First-principles data

Calculations on a Mg₂Ga(0001) slab (space group P6₃/mmc, no. 194) (film 14.4 angstroms in thickness) with optB86b-vdW yield a work function of 3.87 eV. With DFT (LDA), we obtain for a BaSr₂Fe₂O₆(101) slab (space group I4/mmm, no. 139) (film 11.3 angstroms in thickness) (remark: not the ground state; doubtful) a work function of 3.26 eV. Calculations on the (100) surface of Ti2NbCN2 (space group I4mm) (6.1 Å film) with DFT-HSE06 yield a work function of 3.36 eV. With DFT-r2SCAN, we obtain for a WRu₅(101̄0) slab (space group P6̄2m, no. 189) (film 8.2 angstroms in thickness) a work function of 4.39 eV.